Computed values

Calculations on a substitutional gold impurity at the palladium site (Au(Pd)) (next to 3 Ge and 9 Pd) in Pd25Ge9 (space group P-3, #147) (1 out of 25) with r2SCAN yield a density of states within about 0.4 eV of the Fermi energy of 0.402 states/eV per atom.
With MACE-MPA-0+D3(BJ) (machine-learned potential), we obtain for the (001) surface of HfSn2SiO8 (space group Immm) (10.0 Å film) a surface energy σ of 1.22 J m-2.
Calculations on the (010) surface of Rb2ZrCl4Br2 (space group C2/m) (14.5 Å film) with HSE06 yield a surface energy σ of 0.06 J m-2.
With PBEsol, we obtain for a substitutional cobalt impurity at the manganese site (Co(Mn)) in Mn2Fe4PdNi5 (space group P2/m, #10) (1 out of 4) a ΔE_sub of -0.26 eV.
Calculations on a neutral Ca-on-Cu antisite in Ca4IrCu (space group C2/c) (24-atom cell, from the pure elements) with PBEsol yield an E_form of 1.61 eV.
Calculations on YCo5 (space group P6/mmm) with PBEsol yield an a-axis lattice constant of 4.828 Å, a unit-cell parameter c of 3.893 Å, a volumetric mass density of 8.104 g/cm^3, a mean nearest-neighbor separation of 2.460 Å and an average bond length from Co to its 6 closest atoms of 2.398 Å. When it is measured, a = 4.94, c = 3.98 Å (CaCu5 type) and the density is 7.618 g/cm³ (CaCu5 type, X-ray density).
With HSE03, we obtain for a neutral Ge vacancy (next to 6 Zr) in HfZrCGe (space group P-6m2) (32-atom cell) a density of states within about 0.4 eV of the Fermi energy of 0.367 states/eV per atom.
With HSE06, we obtain for a (010) film of CaMg5Sn6 (about 14 Å thick ({110} on the underlying tetragonal axes), with Li for the outermost Mg) (remark: doubtful) a WF of 3.67 eV.
Calculations on the La2PtPd2 (100) surface (space group Immm, #71) (film 12.4 angstroms in thickness) with HSE06 yield a WF of 3.14 eV.
With r2SCAN, we obtain for the LaCu2GaGe (100) surface (space group P4/nmm, #129) (film 6.3 angstroms in thickness) a surface energy σ of 1.37 J m-2.
With r2SCAN, we obtain for the (100) surface of SrGeV2O8 (space group C2/m) (4.2 Å film) an E_vac − E_CBM of 5.37 eV.
Calculations on Au4MgIn7 (space group Amm2, #38) (intermediate pair) with HSE06 yield a density of states within about 0.4 eV of the Fermi energy of 0.283 states/eV per atom.